Simulation summary

hexagonal boron nitride, interstitial H atom adjacent to Si incorporated on the B sublattice, experimental lattice constants, q = 0
functional: r2SCAN
average net Bader charge of 3 nitrogen atoms at a distance of 2.0 Å from the defect centre: -2.26 e
average net Bader charge of 6 boron atoms at a distance of 2.8 Å from the defect centre: 2.22 e
N Bader charge (one atom, 2.8 Å from the defect center): -2.21 e
average net Bader charge of 3 boron atoms at a distance of 3.0 Å from the defect centre: 2.22 e
average net Bader charge of 3 nitrogen atoms at a distance of 3.1 Å from the defect centre: -2.22 e

bare InP(110), N atom (bonded to 2 C and Hf; one of 2 alike) of intact adsorbed Hf(NMe2)4, coverage 0.68 per nm²
functional: r2SCAN on r2SCAN+rVV10 geometries
net Bader charge of the nitrogen atom in the ground state: -1.27 e
Bader charge on N in the core-hole state, including the charge of the hole: -1.19 e
ΔN_Bader of the adsorbate (core-hole state minus ground state, overestimates charge transfer): 0.24
full span of initial-state N 1s XPS shifts within the set of like atoms (highest − lowest): 0.06 eV